| Crystal | System | Method | Remark | Result |
|---|---|---|---|---|
| the aqueous oxidation of the Ge-H bond of GeH3-H by H2O2 with HCl | 3 further explicit waters, etchant at 1 mol/L, its parts already together, one-step oxidation | LC-ωPBE-D3(BJ)/SMD//B3LYP-D4 | this method missed its lab check; B3LYP-D4 and ωB97M-V disagree, so the saddle may be misplaced; ωB97M-V's barriers for Ge and SiGe are far above those from measured etch rates | Gibbs energy barrier at 25 °C (largest rise from the reactants or any minimum reached first) 153.7 kJ/mol; log10 of the Eyring rate per bond in s⁻¹ (25 °C, 1 mol/L of preassociated etchant) -14.1 |
| the aqueous cleavage of the Si-C bond of Si(OH)3-CH3 (a cluster model of a low-k organosilicate) by HF | 1 further explicit water, etchant at 1 mol/L, an alternative to the lowest path found, dissociative path | ωB97M-V/SMD//B3LYP-D4 | this method missed its lab check; rough, as a constrained structure stands in for a saddle | Gibbs energy barrier at 25 °C (largest rise from the reactants or any minimum reached first) 186.8 kJ/mol |
| wet-etch step in which aqueous F⁻ breaks the W-N bond of WO2(OH)-NHWO2OH (a surface cluster model of surface-oxidized tungsten nitride) | 3 further explicit waters, etchant at 1 mol/L, a path on which the metal first binds the new group | r²SCAN-D4/SMD//B3LYP-D4 | this method missed its lab check; the metal has fewer neighbors than in many solids, so may react far more easily than its film; the metal may hold too few waters; ωB97M-V's barriers on metals are below measured ones; forms with a further bridge, which can be much lower, were left out | Gibbs energy barrier at 25 °C (largest rise from the reactants or any minimum reached first) 21.4 kJ/mol; log10 of the Eyring rate per bond in s⁻¹ (25 °C, 1 mol/L of etchant) 9.0 |
| HF2⁻-induced splitting of Sn(OH)3-OSn(OH)3 (SnO2 model cluster) at its Sn–O bond under aqueous conditions | 6 further explicit waters, etchant at 1 mol/L, a path on which the metal first binds the new group | LC-ωPBE-D3(BJ)/SMD//B3LYP-D4 | this method missed its lab check; the metal has fewer neighbors than in many solids, so may react far more easily than its film; the metal may hold too few waters; ωB97M-V's barriers on metals are below measured ones; forms with a further bridge, which can be much lower, were left out | Gibbs energy barrier at 25 °C (largest rise from the reactants or any minimum reached first) 58.9 kJ/mol; log10 of the Eyring rate per bond in s⁻¹ (25 °C, 1 mol/L of etchant) 2.5 |
| aqueous cleavage of the Ga-O bond of Ga(OH)2(H2O)-OIn(OH)2(H2O) (a cluster model of an oxide of In, Ga, Zn or Sn, such as IGZO or ITO) by F⁻ | 3 further explicit waters, etchant at 1 mol/L, a path on which the metal first binds the new group | ωB97M-V/SMD//B3LYP-D4 | this method missed its lab check; the metal has fewer neighbors than in many solids, so may react far more easily than its film; the metal may hold too few waters; ωB97M-V's barriers on metals are below measured ones; forms with a further bridge, which can be much lower, were left out | Gibbs energy barrier at 25 °C (largest rise from the reactants or any minimum reached first) 26.1 kJ/mol |
| aqueous-phase attack of the HF2⁻ ion that cleaves the Si–N bond of Si(NH2)2(OH)-NHSiH3 (a cluster representing silicon nitride) | 1 further explicit water, etchant at 1 mol/L, associative path | PBE0-D3(BJ)/SMD//B3LYP-D4 | this method missed its lab check; probably overstates the barrier, as another protonated group would leave first; with so few waters the barrier may be far off; ωB97M-V's Si-N barriers are far below those from measured etch rates | Gibbs energy barrier at 25 °C (largest rise from the reactants or any minimum reached first) 64.3 kJ/mol; log10 of the Eyring rate per bond in s⁻¹ (25 °C, 1 mol/L of etchant) 1.5 |
| the aqueous cleavage of the Si-O bond of Si(OH)F2-OH by water | 3 further explicit waters, in pure water, associative path | DLPNO-CCSD(T)/CBS//B3LYP-D4 plus ωB97M-V/SMD solvation | this method missed its lab check | Gibbs energy barrier at 25 °C (largest rise from the reactants or any minimum reached first) 38.0 kJ/mol; log10 of the Eyring rate per bond in s⁻¹ (25 °C, in pure water) 6.1 |
| H3O⁺-assisted cleavage of the Ti–N bond in TiF3-NHTi(OH)3 (a model cluster for the oxidized titanium nitride surface) by HF in water | 3 further explicit waters, etchant at 1 mol/L, its parts already together, an alternative to the lowest path found, a path on which the metal first binds the new group | LC-ωPBE-D3(BJ)/SMD//B3LYP-D4 | this method missed its lab check; the metal has fewer neighbors than in many solids, so may react far more easily than its film; the metal may hold too few waters; ωB97M-V's barriers on metals are below measured ones; forms with a further bridge, which can be much lower, were left out | Gibbs energy barrier at 25 °C (largest rise from the reactants or any minimum reached first) 49.7 kJ/mol |
| the aqueous cleavage of the Si-C bond of Si(OH)F2-CH2SiH3 (a cluster model of SiC or SiCO) by F⁻ with NH4⁺ | 3 further explicit waters, etchant at 1 mol/L, its parts already together, associative path | ωB97M-V/SMD//B3LYP-D4 | this method missed its lab check; B3LYP-D4 and ωB97M-V disagree, so the saddle may be misplaced | Gibbs energy barrier at 25 °C (largest rise from the reactants or any minimum reached first) 135.7 kJ/mol; log10 of the Eyring rate per bond in s⁻¹ (25 °C, 1 mol/L of preassociated etchant) -11.0 |
| the aqueous cleavage of the Si-C bond of Si(OH)3-CH3 (a cluster model of a low-k organosilicate) by HF2⁻ | 1 further explicit water, etchant at 1 mol/L, associative path | ωB97M-V/C-PCM//B3LYP-D4 | this method missed its lab check; B3LYP-D4 and ωB97M-V disagree, so the saddle may be misplaced; with so few waters the barrier may be far off | Gibbs energy barrier at 25 °C (largest rise from the reactants or any minimum reached first) 155.1 kJ/mol; log10 of the Eyring rate per bond in s⁻¹ (25 °C, 1 mol/L of etchant) -14.4 |
| hydrolysis of the Si–O bond in the SiO2 cluster model SiF3-OSiH3 by H2O in aqueous solution | 4 further explicit waters, in pure water, an alternative to the lowest path found, associative path | PBE0-D3(BJ)/SMD//B3LYP-D4 | this method missed its lab check | Gibbs energy barrier at 25 °C (largest rise from the reactants or any minimum reached first) 35.6 kJ/mol |
| Ta–O bond cleavage in TaO(OH)2-OTaO(OH)2 (Ta2O5 cluster model) by acetic acid in aqueous solution | 3 further explicit waters, etchant at 1 mol/L, a path on which the metal first binds the new group | LC-ωPBE-D3(BJ)/SMD//B3LYP-D4 | this method missed its lab check; the metal has fewer neighbors than in many solids, so may react far more easily than its film; the metal may hold too few waters; ωB97M-V's barriers on metals are below measured ones; forms with a further bridge, which can be much lower, were left out | Gibbs energy barrier at 25 °C (largest rise from the reactants or any minimum reached first) 54.5 kJ/mol; log10 of the Eyring rate per bond in s⁻¹ (25 °C, 1 mol/L of etchant) 3.2 |
| hydrolysis of the Si–Ge bond in the SiGe cluster model SiF3-Ge(GeH3)3 by H2O in aqueous solution | 3 further explicit waters, in pure water, associative path | ωB97M-V/SMD//B3LYP-D4 | this method missed its lab check; ωB97M-V's barriers for Ge and SiGe are far above those from measured etch rates | Gibbs energy barrier at 25 °C (largest rise from the reactants or any minimum reached first) 75.2 kJ/mol; log10 of the Eyring rate per bond in s⁻¹ (25 °C, in pure water) -0.4 |
| wet-etch step in which aqueous F⁻ breaks the Zr-O bond of the ZrO2 cluster model Zr(OH)3-OZr(OH)3 | 3 further explicit waters, etchant at 1 mol/L, a path on which the metal first binds the new group | LC-ωPBE-D3(BJ)/SMD//B3LYP-D4 | this method missed its lab check; the metal has fewer neighbors than in many solids, so may react far more easily than its film; the metal may hold too few waters; ωB97M-V's barriers on metals are below measured ones; forms with a further bridge, which can be much lower, were left out | Gibbs energy barrier at 25 °C (largest rise from the reactants or any minimum reached first) 53.2 kJ/mol; log10 of the Eyring rate per bond in s⁻¹ (25 °C, 1 mol/L of etchant) 3.5 |
| the aqueous cleavage of the Si-H bond of Si(SiH3)(OH)2-H (a cluster model of silicon) by HF with H3O⁺ | 3 further explicit waters, etchant at 1 mol/L, its parts already together, an alternative to the lowest path found, associative path | ωB97M-V/C-PCM//B3LYP-D4 | this method missed its lab check | Gibbs energy barrier at 25 °C (largest rise from the reactants or any minimum reached first) 78.3 kJ/mol |
| reaction SiH(GeH3)(OH)-H + F⁻ (Si-H cleavage, aqueous, SiGe cluster model) | 3 further explicit waters, etchant at 1 mol/L, an alternative to the lowest path found, associative path | PBE0-D3(BJ)/SMD//B3LYP-D4 | this method missed its lab check; rough, as a constrained structure stands in for a saddle | Gibbs energy barrier at 25 °C (largest rise from the reactants or any minimum reached first) 81.5 kJ/mol |
| aqueous oxidation of the Si-Sb bond of SiH2(OH)-SbH2 (a cluster model of antimony-doped silicon) by ClO⁻ | 3 further explicit waters, etchant at 1 mol/L, an alternative to the lowest path found, multistep oxidation | DLPNO-CCSD(T)/CBS//B3LYP-D4 plus ωB97M-V/SMD solvation | this method missed its lab check; only the oxidant's O transfer was searched, and its Cl transfer may be much faster | Gibbs energy barrier at 25 °C (largest rise from the reactants or any minimum reached first) 39.3 kJ/mol |
| OH⁻-induced splitting of GeH2F-SiH3 (SiGe model cluster) at its Ge–Si bond under aqueous conditions | 3 further explicit waters, etchant at 1 mol/L, associative path | ωB97M-V/SMD//B3LYP-D4 | this method missed its lab check; ωB97M-V's barriers for Ge and SiGe are far above those from measured etch rates | Gibbs energy barrier at 25 °C (largest rise from the reactants or any minimum reached first) 92.9 kJ/mol; log10 of the Eyring rate per bond in s⁻¹ (25 °C, 1 mol/L of etchant) -3.5; log10 of the second-order Eyring rate constant per bond in L mol⁻¹ s⁻¹ (25 °C, dilute limit) -1.8 |
| the aqueous cleavage of the Si-O bond of Si(OH)F2-OSi(OH)3 (a cluster model of SiO2) by two HF | 3 further explicit waters, etchant at 1 mol/L, its parts already together, an alternative to the lowest path found, associative path | PBE0-D3(BJ)/SMD//B3LYP-D4 | this method missed its lab check | Gibbs energy barrier at 25 °C (largest rise from the reactants or any minimum reached first) 38.2 kJ/mol |
| the aqueous cleavage of the Si-H bond of Si-H at a corner of a ten-atom cage cut from silicon and capped with H, as on a (111) face (a cluster model of silicon) by water (helped by NH3) | 3 further explicit waters, etchant at 1 mol/L, an alternative to the lowest path found, associative path | ωB97M-V/SMD//B3LYP-D4 | this method missed its lab check | Gibbs energy barrier at 25 °C (largest rise from the reactants or any minimum reached first) 123.7 kJ/mol |
| the aqueous cleavage of the Si-O bond of Si(OH)F2-OH by two HF | 3 further explicit waters, etchant at 1 mol/L, its parts already together, associative path | r²SCAN-D4/SMD//B3LYP-D4 | this method missed its lab check | Gibbs energy barrier at 25 °C (largest rise from the reactants or any minimum reached first) 32.3 kJ/mol; log10 of the Eyring rate per bond in s⁻¹ (25 °C, 1 mol/L of preassociated etchant) 7.1 |
| the aqueous cleavage of the In-N bond of InCl2(H2O)-NHIn(OH)2(H2O) (a cluster model of InN) by OH⁻ | 3 further explicit waters, etchant at 1 mol/L, hydrolysis | PBE0-D3(BJ)/SMD//B3LYP-D4 | this method missed its lab check; the metal has fewer neighbors than in many solids, so may react far more easily than its film; the metal may hold too few waters; ωB97M-V's barriers on metals are below measured ones; forms with a further bridge, which can be much lower, were left out | Gibbs energy barrier at 25 °C (largest rise from the reactants or any minimum reached first) 54.8 kJ/mol; log10 of the Eyring rate per bond in s⁻¹ (25 °C, 1 mol/L of etchant) 3.2 |
| NH3-promoted Si–N hydrolysis of the silicon nitride model cluster Si(NHSiH3)(NH2)2-NH2 in water | 3 further explicit waters, etchant at 1 mol/L, an alternative to the lowest path found, associative path | LC-ωPBE-D3(BJ)/SMD//B3LYP-D4 | this method missed its lab check; ωB97M-V's Si-N barriers are far below those from measured etch rates | Gibbs energy barrier at 25 °C (largest rise from the reactants or any minimum reached first) 65.1 kJ/mol |
| the aqueous cleavage of the Si-Ge bond of SiH2(GeH3)-GeH3 (a cluster model of SiGe) by HF2⁻ | 4 further explicit waters, etchant at 1 mol/L, an alternative to the lowest path found, associative path | ωB97M-V/C-PCM//B3LYP-D4 | this method missed its lab check; rough, as a constrained structure stands in for a saddle; ωB97M-V's barriers for Ge and SiGe are far above those from measured etch rates | Gibbs energy barrier at 25 °C (largest rise from the reactants or any minimum reached first) 91.1 kJ/mol |
| Ge-Ge bond oxidation of GeH(OH)2-GeH3 (germanium cluster model) by H2O2 with HF in aqueous solution | 3 further explicit waters, etchant at 1 mol/L, its parts already together, multistep oxidation | LC-ωPBE-D3(BJ)/SMD//B3LYP-D4 | this method missed its lab check; ωB97M-V's barriers for Ge and SiGe are far above those from measured etch rates | Gibbs energy barrier at 25 °C (largest rise from the reactants or any minimum reached first) 146.6 kJ/mol; log10 of the Eyring rate per bond in s⁻¹ (25 °C, 1 mol/L of preassociated etchant) -12.9 |
| Si-C cleavage by HF(aq) in SiF3-C(SiH3)3 (cluster model for SiC or SiCO) | 3 further explicit waters, etchant at 1 mol/L, associative path | ωB97M-V/C-PCM//B3LYP-D4 | this method missed its lab check | Gibbs energy barrier at 25 °C (largest rise from the reactants or any minimum reached first) 143.7 kJ/mol; log10 of the Eyring rate per bond in s⁻¹ (25 °C, 1 mol/L of etchant) -12.4 |
| the aqueous cleavage of the Ge-Ge bond of Ge(GeH3)(OH)2-GeH3 (a cluster model of germanium) by F⁻ | 2 further explicit waters, etchant at 1 mol/L, associative path | PBE0-D3(BJ)/SMD//B3LYP-D4 | this method missed its lab check; ωB97M-V's barriers for Ge and SiGe are far above those from measured etch rates | Gibbs energy barrier at 25 °C (largest rise from the reactants or any minimum reached first) 103.0 kJ/mol; log10 of the Eyring rate per bond in s⁻¹ (25 °C, 1 mol/L of etchant) -5.3 |
| reaction of Si(OH)3-OH with H3PO4 in water that breaks the Si-O bond | 4 further explicit waters, etchant at 1 mol/L, associative path | PBE0-D3(BJ)/SMD//B3LYP-D4 | this method missed its lab check | Gibbs energy barrier at 25 °C (largest rise from the reactants or any minimum reached first) 64.0 kJ/mol; log10 of the Eyring rate per bond in s⁻¹ (25 °C, 1 mol/L of etchant) 1.6 |
| hydrolytic cleavage of the silicon–germanium bond of the SiGe model compound SiH(GeH3)2-GeH3 by H3O⁺ in aqueous acid | 3 further explicit waters, etchant at 1 mol/L, direct path with no adduct | r²SCAN-D4/SMD//B3LYP-D4 | this method missed its lab check; probably too high, as the hydronium must stay beside the bond; ωB97M-V's barriers for Ge and SiGe are far above those from measured etch rates | Gibbs energy barrier at 25 °C (largest rise from the reactants or any minimum reached first) 165.8 kJ/mol; log10 of the Eyring rate per bond in s⁻¹ (25 °C, 1 mol/L of etchant) -16.3 |
| Si–H oxidation in Si(SiH3)3–H (Si cluster model) by H2O2(aq) | 1 further explicit water, etchant at 1 mol/L, multistep oxidation | r²SCAN-D4/SMD//B3LYP-D4 | this method missed its lab check | Gibbs energy barrier at 25 °C (largest rise from the reactants or any minimum reached first) 138.0 kJ/mol; log10 of the Eyring rate per bond in s⁻¹ (25 °C, 1 mol/L of etchant) -11.4 |
| water-mediated, AcOH-assisted scission of the Si–N bond in SiF3–N(SiH3)2 (silicon nitride cluster model) in aqueous solution | 3 further explicit waters, etchant at 1 mol/L, associative path | LC-ωPBE-D3(BJ)/SMD//B3LYP-D4 | this method missed its lab check; ωB97M-V's Si-N barriers are far below those from measured etch rates | Gibbs energy barrier at 25 °C (largest rise from the reactants or any minimum reached first) 39.0 kJ/mol; log10 of the Eyring rate per bond in s⁻¹ (25 °C, 1 mol/L of etchant) 6.0 |
| Si–O bond scission in Si(CH3)2(OH)–OSi(OH)3 (low-k SiCOH cluster model) by H3PO4 together with H3O⁺ in water | 3 further explicit waters, etchant at 1 mol/L, its parts already together, an alternative to the lowest path found, direct path with no adduct | ωB97M-V/SMD//B3LYP-D4 | this method missed its lab check | Gibbs energy barrier at 25 °C (largest rise from the reactants or any minimum reached first) 101.2 kJ/mol |